* Ni10HgAu in No. 12: GGA-PBEsol mixing energy relative to Ni5Au and Ni5Hg in the Cmmm structure 0.450 meV per atom, Poisson's ratio (Hill) 0.330, vL (polycrystal) 5.163 km/s, polycrystalline shear wave velocity 2.603 km/s, elastic-constant Debye temperature TD 383.1 K